Simulation summary

- tetragonal CeNI (space group P4/nmm, tetragonal): HSE06+D3(BJ) lowest q = 0 optical phonon frequency ν_opt (minus sign if imaginary) 69.56 cm-1